Calculated properties

Task: estimate the rev-vdW-DF2 result for the reaction AlI* → Al* + I* on Al/Cu-terminated η2-CuAl(001) (axes b < c < a).
Answer: aluminum-iodine distance in the activated complex (bond being broken) 3.21 Å, magnitude of the TS imaginary frequency with the slab atoms held fixed 32 cm-1, net Bader charge of the adsorbate at the transition state -0.34 e and ZPE correction to the forward barrier -0.01 eV